Computed values

Calculations on the (110) facet of magnesium indium fluoride MgIn2F4 (space group C2/c, No. 15) (top layer In, then F) with r2SCAN yield an outward relaxation of surface In atoms relative to the slab center of -0.11 Å.

Calculations on Y4Si2O7S3(101) (space group I41/amd, No. 141) (top layer a half layer of S, then Si) with r2SCAN yield an outward relaxation of surface S atoms relative to the slab center of -0.12 Å.

Calculations on the (100) facet of potassium gallium telluride K3GaTe3 (space group P21/c, No. 14) (top layer KTe, then K) with r2SCAN+rVV10 yield an outward relaxation of surface Te atoms relative to the slab center of -0.04 Å and an outward relaxation of surface K atoms relative to the slab center of 0.04 Å.

With r2SCAN+rVV10, we obtain for ordered Ga0.25Al0.75Sb(210) (space group P-43m, No. 215) (top layer a half layer of GaAl, then 2 Sb) an outward relaxation of surface Ga atoms relative to the slab center of -0.79 Å and an outward relaxation of surface Al atoms relative to the slab center of -0.98 Å.